Compound; Symmetry; Theory; Reuss-averaged bulk modulus BR at room temperature (ML potential) [GPa]
orthorhombic NbTi2B4; Imm2; a learned potential, Reuss's bound at 300 K, on a structure that the potential relaxed and DFT didn't; 243.2